Calculations on LaHfSbO6 (P312, trigonal) ((11-20) in-plane biaxial strain of +1%, no out-of-plane cell relaxation) with MS1 yield a median energy of the optical transitions of 8.965 eV, an energy relative to the unstrained cell of 2.236 meV/atom and a mean in-plane stress, positive in tension of 2.833 GPa.
Calculations on PbSe (I-43m, cubic) with r2SCAN+rVV10 yield a median energy of the optical transitions of 4.589 eV.
With BEEF-vdW, we obtain for Ti2Cl3Br3 (Amm2) (+3% biaxial strain in the (010) plane) a median energy of the optical transitions of 3.312 eV, an energy relative to the unstrained cell of 6.180 meV/atom and a mean in-plane stress, positive in tension of 1.228 GPa.
Calculations on YLuN2 (P-3m1, trigonal) (8 GPa) with MS1 yield a median energy of the optical transitions of 3.394 eV.
Calculations on InAl3BP5 (R3m, rhombohedral) (using the InAl3BAs5 cell parameters) with PBEsol yield a median energy of the optical transitions of 4.082 eV.
Calculations on InSeCl (Pmmn, orthorhombic) (using the ScSeCl cell parameters) with r2SCAN+D3(BJ) yield a median energy of the optical transitions of 5.798 eV.
Calculations on SbInO3 (Cm) with DSH (remark: doubtful: the result may have an error that comes from the set-up or the analysis) yield a median energy of the optical transitions of 10.04 eV.
Calculations on Yb4As2O (I4/mmm, tetragonal) with HSE06+BSE yield a median energy of the optical transitions of 3.979 eV.
With PBEsol, we obtain for Ca2Si3O8 (C2/m, monoclinic) ((001)-plane biaxial strain: +0.5%) a median energy of the optical transitions of 11.73 eV, an energy relative to the unstrained cell of 0.280 meV/atom and a mean in-plane stress, positive in tension of 1.164 GPa.
Calculations on C4Se6 (P21/c, monoclinic) with rVV10 yield a median energy of the optical transitions of 3.644 eV.
Calculations on Lu2Pt2O7 (Fd-3m, cubic) with r2SCAN yield a median energy of the optical transitions of 5.772 eV.
Calculations on KCN (Cc) (at 1 GPa) with HSE06+BSE yield a median energy of the optical transitions of 9.761 eV.
With PBEsol, we obtain for Ag2Li2TiS4 (I-42m, tetragonal) a median energy of the optical transitions of 4.033 eV.
With r2SCAN, we obtain for cubic perovskite KNbO3 (uniaxially strained by +3% along [001], zero transverse strain) a median energy of the optical transitions of 5.246 eV, an energy relative to the unstrained cell of 13.15 meV/atom and a uniaxial stress, positive in tension of 10.88 GPa.
Calculations on NaLi3ZrSe2S2 (Cmm2, orthorhombic) with r2SCAN yield a median energy of the optical transitions of 6.141 eV.
With r2SCAN, we obtain for ordered GaP0.75Sb0.25 (I-42m, tetragonal) a median energy of the optical transitions of 4.338 eV.